First-principles data

NaTl2V3F12 (space group R-3m) by r²SCAN+SOC -> MCA constant 0.10 MJ/m³, magneto-crystalline anisotropy energy E_MCA 0.058 meV per magnetic atom, anisotropy field 1.0 T, magnetic hardness parameter √(K/(μ₀M_s²)) 1.42, theoretical maximum energy product 12 kJ/m³